Computed values

InGaZnO4 (amorphous, quench rate = 270 K/ps), In atom (neighbours O at 2.08, 2.09, 2.12, 2.20 and 2.33 Å; nearest metal Zn at 2.94 Å; 7.58 Å from the defect) at an O vacancy holding one H (charge 0; as H on metal; the missing O was bonded to 2 In and 2 Zn; nearest metals Zn at 1.7 Å, Zn at 1.8 Å, Ga at 2.7 Å, In at 2.7 Å and Ga at 3.3 Å) by LAK on r2SCAN geometries (remark: not checked against measurements; a learned potential made the glass; it may ionize in a larger cell; the isotropic part lacks core polarization; this form is never the stable one in HSE06) => isotropic hyperfine parameter a for In-115 77.5 MHz, principal ¹¹⁵In hyperfine coupling constant of least magnitude 76.4 MHz, A_mid(¹¹⁵In) (hyperfine principal value of intermediate magnitude) 76.6 MHz, principal value of A(¹¹⁵In) with the largest magnitude 79.5 MHz